Calculated properties

Task: estimate the DFT-PBEsol result for PdAuSb4 [P4/mmm].
Answer: density of electronic states g(E) within roughly 0.4 eV on either side of the Fermi level 0.376 states/eV per atom, Voigt–Reuss–Hill shear modulus 10.61 GPa, Hill Young's modulus EH 30.65 GPa, elastic modulus C11 106.8 GPa, elastic modulus C12 89.75 GPa and elastic modulus C13 79.23 GPa

Task: estimate the DFT-PBEsol result for substitutional H on the O site (site 1 of 2) in Sr2MnAsO6 [No. 87] (1 out of 24).
Answer: lattice constant a 5.406 Å, unit cell dimension c 7.762 Å, mean dopant-site bond length (CN = 2) 1.955 Å and relative change in volume per atom 1.096 %

Q: What does DFT-PBEsol give for substitutional Pt on the Ru site in MgRu2B2 [No. 127] (1 out of 12)?
A: The density of electronic states g(E) within roughly 0.4 eV on either side of the Fermi level is 0.359 states/eV per atom.

Q: What does DFT-r2SCAN give for K2HfH6 [No. 189]?
A: The formation energy from the elements is -0.43 eV/atom.

Q: What does DFT-r2SCAN give for substitutional Nb on the Ta site (site 3 of 5) in Ta5W2CN6 [No. 156] (20% Nb-doped)?
A: The lattice constant a is 2.940 Å, the unit cell dimension c is 20.03 Å, the mean dopant-site bond length (CN = 6) is 2.251 Å and the relative change in volume per atom is 0.090 %.

Task: estimate the DFT-HSE06 result for Rb2ZrBr6 [No. 225].
Answer: lattice constant a 10.91 Å, crystallographic density Dx 3.792 g/cm³, average nearest-neighbor distance 2.900 Å and nearest-neighbor distance averaged over Br atoms 2.625 Å

Q: What does DFT-PBEsol give for neutral Mn on the As site in Sc3Zr3MnAs2 [No. 157] (cell size N_atoms = 27)?
A: The mean outward displacement of first-shell atoms from the defect site is -0.007 Å and the largest host-atom relaxation distance is 0.085 Å.

Task: estimate the DFT-HSE06 result for substitutional Pt on the Mo site in MoP2 [No. 36] (1 out of 12).
Answer: ΔE_sub 2.33 eV

Q: What does mBEEF give for substitutional H on the O site (site 1 of 4) in monoclinic Ba2TiO4 (1 out of 16)?
A: The total spin moment per cell is 1 μ_B and the maximum local spin moment is 0.552 μ_B.

Q: What does DFT-PBEsol give for a (110)-oriented surface of Co2Pt [No. 139] (t_film = 7.4 Å)?
A: The density of electronic states g(E) within roughly 0.2 eV on either side of the Fermi level is 1.137 states/eV per atom, the spin polarization ratio near the Fermi energy is -61.42 % and the maximum local spin moment is 1.940 μ_B.

Q: What does DFT-HSE06 give for HfCrRuAl [No. 216]?
A: The maximum local spin moment is 3.411 μ_B.

Task: estimate the GAM result for IrCo5 [No. 8].
Answer: density of electronic states g(E) within roughly 0.2 eV on either side of the Fermi level 0.909 states/eV per atom, spin polarization ratio near the Fermi energy -51.87 % and maximum local spin moment 1.833 μ_B

Task: estimate the TASK result for Cr3OsS4 [No. 2].
Answer: density of electronic states g(E) within roughly 0.4 eV on either side of the Fermi level 0.464 states/eV per atom

Q: What does DFT-PBEsol give for neutral Ga on the Ag site in Sc4Au2AgGa [No. 166] (supercell size: 32 atoms, reference: pure elements)?
A: The defect formation energy is -0.58 eV.

Q: What does PET-OMat-S (machine-learned potential) give for BaCuPS4 [I-4]?
A: The Voigt–Reuss–Hill shear modulus is 9.56 GPa, the Hill Young's modulus EH is 26.08 GPa, the elastic modulus C11 is 63.69 GPa, the elastic modulus C12 is 27.78 GPa, the elastic modulus C13 is 28.11 GPa and the elastic modulus C33 is 27.69 GPa.

Q: What does DFT-HSE06 give for substitutional Ga on the Pd site in BaPdCl4 [No. 60] (1 out of 4)?
A: The theoretical HOMO-LUMO energy gap ΔEHL is 1.639 eV, the total spin moment per cell is 1 μ_B and the maximum local spin moment is 0.752 μ_B.

Q: What does DFT (LDA) give for a (100)-oriented surface of MgPb6S7 [No. 12] (t_film = 12.9 Å)?
A: The IP is 4.83 eV.

Task: estimate the r²SCAN+SOC result for a neutral missing Al atom (site 6 of 6) in RuNiCu4Al6 [No. 99] (supercell size: 48 atoms, reference: pure elements) (remark: doubtful: it includes the strain energy of another functional's geometry).
Answer: defect formation energy 3.61 eV

Q: What does DFT (LDA) give for the (11-20) surface of Ti2GaN [R3m] (8.9 Å film) (remark: doubtful: it includes the strain energy of another functional's geometry)?
A: The surface formation energy is 2.47 J m⁻².

Task: estimate the vdW-DF3-opt2 result for a (11-20)-oriented surface of Hf4AuZnC2 [No. 187] (t_film = 8.1 Å).
Answer: work function 3.75 eV

Q: What does PBEsol+DMFT give for Zr2Co2Au [No. 127]?
A: The largest screened d-shell local moment in the paramagnetic phase is 0.205 μ_B and the max. d-shell μ_inst is 1.419 μ_B.

Task: estimate the HISS result for a neutral missing Ga atom (site 3 of 3) in Sr2ZnGa4Al3 [No. 115] (cell size N_atoms = 30).
Answer: density of electronic states g(E) within roughly 0.4 eV on either side of the Fermi level 0.219 states/eV per atom

Task: estimate the PET-OMat-S (machine-learned potential) result for IrRhCoCu [No. 156].
Answer: Voigt–Reuss–Hill shear modulus 93.64 GPa, Hill Young's modulus EH 243.3 GPa, elastic modulus C11 367.5 GPa, elastic modulus C12 134.2 GPa, elastic modulus C13 119.7 GPa and elastic modulus C33 338.9 GPa

Q: What does DFT-r2SCAN give for a neutral In vacancy in Cu7In [Fm-3m] (32-atom cell, In-rich) (remark: doubtful)?
A: The defect formation energy is 1.05 eV.

Task: estimate the DFT-PBEsol result for substitutional Au on the Pt site (site 4 of 4) in VPt9Pd2 [No. 123] (1 out of 36) (remark: doubtful).
Answer: total spin moment per cell 1.341 μ_B

Q: What does rev-vdW-DF2 give for HgGaAlTe4 [I-4]?
A: The theoretical maximum gap around the Fermi energy is 1.237 eV and the theoretical HOMO-LUMO energy gap ΔEHL is 1.237 eV.

Task: estimate the HISS result for Ni3Cu2Ga [No. 12].
Answer: density of electronic states g(E) within roughly 0.4 eV on either side of the Fermi level 0.244 states/eV per atom

Q: What does DFT-HSE06 give for substitutional Ga on the Si site in Be2SnSiP4 [No. 82] (1 out of 5)?
A: The theoretical maximum gap around the Fermi energy is 1.563 eV and the theoretical HOMO-LUMO energy gap ΔEHL is 0.000 eV.

Task: estimate the DFT-r2SCAN result for substitutional Si on the Sn site in Ag2Sn [No. 12] (1 out of 12).
Answer: density of electronic states g(E) within roughly 0.4 eV on either side of the Fermi level 0.314 states/eV per atom

Task: estimate the DFT (LDA) result for the (0001) surface of Ti3Nb2Al2 [R-3m] (6.7 Å film).
Answer: density of electronic states g(E) within roughly 0.2 eV on either side of the Fermi level 1.522 states/eV per atom

Task: estimate the DFT-PBEsol result for a (001)-oriented surface of Mn2Pd3Au6 [No. 12] (t_film = 9.8 Å).
Answer: net spin moment 0.84 μB per atom

Task: estimate the DFT-PBEsol result for a (100)-oriented surface of Co3Pt [No. 139] (t_film = 9.0 Å).
Answer: average nearest-neighbor distance 2.480 Å, slab thickness between the outermost nuclei 7.231 Å and shortest interatomic contact 2.414 Å